DFT results

According to DFT (r2SCAN), Ti<sub>3</sub>Mo<sub>4</sub> in I4/mmm (keeping the V<sub>3</sub>Mo<sub>4</sub> lattice) has an average nearest-neighbour interatomic distance of 2.645 Å and a mean bond length between the Ti site and its 8 nearest neighbours of 2.672 Å.
According to DFT (r2SCAN), Sc<sub>2</sub>GaAlN<sub>4</sub> in I-4 (+3% strain along [110], no Poisson relaxation) has an average nearest-neighbour interatomic distance of 1.980 Å, a minimum first-shell distance around Ga of 1.992 Å and a largest Ga–ligand distance in the first coordination shell of 2.000 Å.
At the DFT (PBEsol) level, CoRuAl in P3m1 (keeping the CoAgAl lattice) shows an average nearest-neighbour interatomic distance of 2.578 Å and a mean bond length between the Ru site and its 12 nearest neighbours of 2.707 Å.
According to DFT (r2SCAN), orthorhombic MnAl<sub>6</sub> (-2.4% strain along [010], no Poisson relaxation) has an average nearest-neighbour interatomic distance of 2.456 Å, a minimum first-shell distance around Mn of 2.384 Å and a largest Mn–ligand distance in the first coordination shell of 2.598 Å.